At the LDA level, LiSc2BiO6 in R3 (R3 order with 12% unlike pairs) (remark: doubtful: it includes the strain energy of another functional's geometry) shows a ΔEf of -2.63 eV per atom.